Computed values

[transition-state theory on rev-vdW-DF2//r²SCAN+rVV10] H-covered Si(110), reaction SiCl2(g) + H* → SiHCl2* (insertion in a surface bond) at a surface Si atom, 1.25 nm² cell (remark: not checked against measurements): log10(rate/s⁻¹) per free site from the gas at 1 Torr, 400 °C = -0.7, log10(rate/s⁻¹) per free site from the gas at 1 Torr, 600 °C = -0.2, log10(rate/s⁻¹) per free site from the gas at 1 Torr, 800 °C = 0.2, log10(rate/s⁻¹) per free site from the gas at 1 Torr, 1000 °C = 0.5, log10(k/s⁻¹) from the adsorbed state at 400 °C = 7.1, log10(k/s⁻¹) from the adsorbed state at 600 °C = 8.3